First-principles data

## amorphous ternary oxide containing indium and gallium in a mole ratio of 1 to 2, Ga atom (bonded to 4 O; 3.75 Å from the defect) at interstitial H (charge +1; as a hydroxyl; nearest metals Ga at 2.5 Å, In at 2.6 Å, Ga at 2.7 Å, Ga at 2.8 Å and In at 3.2 Å)
r²SCAN results
remark: not checked against measurements; a learned potential made the glass; without the cell's charged background, about 0.2 eV higher per unit of positive charge; with the core hole its sign may differ
initial-state Ga 1s binding-energy shift (relative to its element's mean in the defect-free film): -0.14 eV
initial-state Ga 1s binding-energy shift (relative to the same atom without the defect): 0.06 eV

## amorphous indium gallium zinc oxide with an atomic ratio of In:Ga:Zn = 1:1:4, Ga atom (bonded to 4 O; 1.84 Å from the defect) at an O vacancy (charge +2; the missing O was bonded to 1 Ga and 3 Zn; nearest metals Ga at 1.8 Å, Zn at 2.0 Å, Zn at 2.3 Å, Zn at 2.5 Å and Ga at 2.9 Å)
r²SCAN results
remark: not checked against measurements; a learned potential made the glass; without the cell's charged background, about 0.2 eV higher per unit of positive charge; with the core hole its sign may differ
initial-state Ga 1s binding-energy shift (relative to its element's mean in the defect-free film): 0.53 eV
initial-state Ga 1s binding-energy shift (relative to the same atom without the defect): 0.81 eV

## amorphous In-Ga oxide (In:Ga = 1:5), Ga atom (bonded to 4 O; to 5 O without the defect; 2.77 Å from the defect) at interstitial H (charge -1; as H on metal; nearest metals In at 1.8 Å, In at 2.0 Å, Ga at 2.8 Å, Ga at 2.8 Å and In at 3.2 Å)
r²SCAN results
remark: not checked against measurements; a learned potential made the glass; usually not the lowest form at this charge; includes a lasting rearrangement of the glass; without the cell's charged background, about 0.2 eV higher per unit of positive charge; with the core hole its sign may differ
initial-state Ga 1s binding-energy shift (relative to its element's mean in the defect-free film): -0.02 eV
initial-state Ga 1s binding-energy shift (relative to the same atom without the defect): -0.10 eV

## amorphous indium gallium zinc oxide with an atomic ratio of In:Ga:Zn = 5:1:6, Ga atom (bonded to 4 O; 2.71 Å from the defect) at interstitial H (charge +1; as a hydroxyl; nearest metals In at 2.5 Å, In at 2.6 Å, In at 2.7 Å, Ga at 2.7 Å and Zn at 3.0 Å)
r²SCAN results
remark: not checked against measurements; a learned potential made the glass; without the cell's charged background, about 0.2 eV higher per unit of positive charge; with the core hole its sign may differ
initial-state Ga 1s binding-energy shift (relative to its element's mean in the defect-free film): -0.23 eV
initial-state Ga 1s binding-energy shift (relative to the same atom without the defect): 0.02 eV

## amorphous ternary oxide containing gallium and zinc in a mole ratio of 2 to 1, Ga atom (neighbours O at 1.83, 1.83 and 1.86 Å; H at 1.63 Å; nearest metal Zn at 3.07 Å; 1.63 Å from the defect) at interstitial H (charge -1; as H on metal; nearest metals Ga at 1.6 Å, Zn at 1.8 Å, Ga at 3.0 Å, Ga at 3.1 Å and Ga at 3.2 Å)
r²SCAN results
remark: not checked against measurements; a learned potential made the glass; usually not the lowest form at this charge; includes a lasting rearrangement of the glass; without the cell's charged background, about 0.2 eV higher per unit of positive charge; with the core hole its sign may differ
initial-state Ga 1s binding-energy shift (relative to its element's mean in the defect-free film): 0.27 eV
initial-state Ga 1s binding-energy shift (relative to the same atom without the defect): 0.18 eV

## non-crystalline Ga₂O₃, Ga atom (bonded to 4 O; to 5 O without the defect; 2.46 Å from the defect) at interstitial H (charge +1; as a hydroxyl; nearest metals Ga at 2.4 Å, Ga at 2.5 Å, Ga at 2.7 Å, Ga at 3.0 Å and Ga at 3.5 Å)
r²SCAN results
remark: not checked against measurements; a learned potential made the glass; includes a lasting rearrangement of the glass; without the cell's charged background, about 0.2 eV higher per unit of positive charge; with the core hole its sign may differ
initial-state Ga 1s binding-energy shift (relative to its element's mean in the defect-free film): -0.01 eV
initial-state Ga 1s binding-energy shift (relative to the same atom without the defect): 0.11 eV

## low-density amorphous InGaZnO₄ (5.24 g/cm³), Ga atom (bonded to 4 O; 2.53 Å from the defect) at an O vacancy (charge +2; the missing O was bonded to 1 In, 1 Ga and 1 Zn; nearest metals Zn at 1.8 Å, In at 2.3 Å, Ga at 2.5 Å, Ga at 3.5 Å and In at 4.0 Å)
r²SCAN results
remark: not checked against measurements; a learned potential made the glass; includes a lasting rearrangement of the glass; without the cell's charged background, about 0.2 eV higher per unit of positive charge; with the core hole its sign may differ
initial-state Ga 1s binding-energy shift (relative to its element's mean in the defect-free film): 0.45 eV
initial-state Ga 1s binding-energy shift (relative to the same atom without the defect): 0.24 eV

## amorphous indium gallium zinc oxide with an atomic ratio of In:Ga:Zn = 1:4:1, Ga atom (bonded to 5 O; 3.84 Å from the defect) at an O vacancy (charge 0; the missing O was bonded to 1 Ga and 2 Zn; nearest metals Zn at 1.5 Å, Ga at 1.7 Å, Zn at 1.9 Å, Ga at 3.2 Å and In at 3.6 Å)
r²SCAN results
remark: not checked against measurements; a learned potential made the glass; includes a lasting rearrangement of the glass; with the core hole its sign may differ
initial-state Ga 1s binding-energy shift (relative to its element's mean in the defect-free film): 0.07 eV
initial-state Ga 1s binding-energy shift (relative to the same atom without the defect): 0.05 eV

## amorphous indium gallium zinc oxide with an atomic ratio of In:Ga:Zn = 1:1:2, Ga atom (bonded to 4 O; 3.23 Å from the defect) at interstitial H (charge +1; as a hydroxyl; nearest metals Ga at 2.5 Å, In at 2.6 Å, In at 2.7 Å, Ga at 2.9 Å and Zn at 3.0 Å)
r²SCAN results
remark: not checked against measurements; a learned potential made the glass; without the cell's charged background, about 0.2 eV higher per unit of positive charge; with the core hole its sign may differ
initial-state Ga 1s binding-energy shift (relative to its element's mean in the defect-free film): 0.36 eV
initial-state Ga 1s binding-energy shift (relative to the same atom without the defect): -0.01 eV

## amorphous indium gallium zinc oxide with an atomic ratio of In:Ga:Zn = 1:3:2, Ga atom (with a share of the trapped electrons; neighbours O at 1.81, 1.93 and 1.99 Å; nearest metal Ga at 2.66 Å; 1.48 Å from the defect) at an O vacancy (charge 0; the missing O was bonded to 2 Ga and 1 Zn; nearest metals Ga at 1.5 Å, Ga at 1.5 Å, Zn at 2.0 Å, Ga at 2.9 Å and Zn at 3.5 Å)
r²SCAN results
remark: not checked against measurements; a learned potential made the glass; with the core hole its sign may differ
initial-state Ga 1s binding-energy shift (relative to its element's mean in the defect-free film): 0.47 eV
initial-state Ga 1s binding-energy shift (relative to the same atom without the defect): 0.42 eV

## amorphous ternary oxide containing gallium and zinc in a mole ratio of 1 to 5, Ga atom (bonded to 4 O; 3.77 Å from the defect) at an O vacancy holding two H (charge 0; as two H on metals; the missing O was bonded to 1 Ga and 3 Zn; nearest metals Ga at 1.6 Å, Zn at 2.1 Å, Zn at 2.2 Å, Zn at 3.0 Å and Zn at 3.5 Å)
r²SCAN results
remark: not checked against measurements; a learned potential made the glass; includes a lasting rearrangement of the glass; with the core hole its sign may differ
initial-state Ga 1s binding-energy shift (relative to its element's mean in the defect-free film): -0.13 eV
initial-state Ga 1s binding-energy shift (relative to the same atom without the defect): -0.05 eV

## amorphous indium gallium zinc oxide with an atomic ratio of In:Ga:Zn = 5:1:3, Ga atom (bonded to 4 O; to 6 O without the defect; 3.17 Å from the defect) at interstitial H (charge -1; as H on metal; nearest metals Zn at 1.7 Å, Zn at 1.9 Å, In at 2.3 Å, Ga at 2.4 Å and Zn at 3.1 Å)
r²SCAN results
remark: not checked against measurements; a learned potential made the glass; usually not the lowest form at this charge; without the cell's charged background, about 0.2 eV higher per unit of positive charge; with the core hole its sign may differ
initial-state Ga 1s binding-energy shift (relative to its element's mean in the defect-free film): 0.31 eV
initial-state Ga 1s binding-energy shift (relative to the same atom without the defect): 0.51 eV